Simulation summary

La-doped HfO₂/SiO₂ gate stack on Si(001), O atom (bonded to 1 Si at 1.61 Å and 2 Hf at 2.10 to 2.55 Å; 1.0 Å into the amorphous HfO2 from the SiO2/HfO2 interface nearest the channel's upper face) in a stack by r2SCAN ΔSCF on HSE06 geometries (remark: atoms' shifts narrowly missed their lab check; one small model of the interface; includes this model's interface dipole) -> ΔEB(O 1s) relative to the average inside the amorphous SiO₂ on the upper channel face -1.09 eV